Simulation summary

gallium-doped germanium with a dopant concentration of 10^19.92 cm⁻³, grown at 900 °C under a hydrogen partial pressure of 10^−1 bar and subsequently annealed at 300 °C by VASP (PBEsol with hybrid band edges) (remark: in holes, at the solubility limit) -> log₁₀(doping limit/cm⁻³) 20.67
875 °C-grown GaAs + 35% AlAs alloy (anion share 0.6, Be dopant at 10^19 atoms/cm³) by VASP (PBEsol with hybrid band edges) (remark: in holes, at the solubility limit) -> log₁₀(doping limit/cm⁻³) 19.55
beryllium-doped GaSb with a dopant concentration of 10^18.85 cm⁻³, grown at 450 °C and anion share 0.5 by our DFT code (r2SCAN) (remark: in holes, at the solubility limit) -> log₁₀(doping limit/cm⁻³) 20.13
zinc-doped GaSb with a dopant concentration of 10^20.1 cm⁻³, grown at 400 °C and anion share 0.7 by VASP (PBEsol with hybrid band edges) (remark: in holes, at the solubility limit) -> log₁₀(doping limit/cm⁻³) 20.07